Calculated properties

rev-vdW-DF2 with spin-orbit coupling run on a 5-layer stack of WSe2 in AbA BaB CbC BaB AbA stacking, sites lettered from the bottom, anions in capitals (remark: not checked against measurements) finished: CBM at 0.56 of Γ→K vs. vacuum (top surface) = -4.139 eV, layer-projected weight of the conduction band minimum (CBM) on layer 1 from the bottom = 5 %, layer-projected weight of the conduction band minimum (CBM) on layer 2 from the bottom = 24 %, layer-projected weight of the conduction band minimum (CBM) on layer 3 from the bottom = 43 %, layer-projected weight of the conduction band minimum (CBM) on layer 4 from the bottom = 24 %, layer-projected weight of the conduction band minimum (CBM) on layer 5 from the bottom = 5 %
r²SCAN+rVV10 run on a 5-layer stack of WS2 in AbA BaB AcA CaC AcA stacking, sites lettered from the bottom, anions in capitals (remark: not checked against measurements) finished: CBM at 0.53 of Γ→K vs. vacuum (top surface) = -4.110 eV, layer-projected weight of the conduction band minimum (CBM) on layer 1 from the bottom = 16 %, layer-projected weight of the conduction band minimum (CBM) on layer 2 from the bottom = 33 %, layer-projected weight of the conduction band minimum (CBM) on layer 3 from the bottom = 26 %, layer-projected weight of the conduction band minimum (CBM) on layer 4 from the bottom = 19 %, layer-projected weight of the conduction band minimum (CBM) on layer 5 from the bottom = 6 %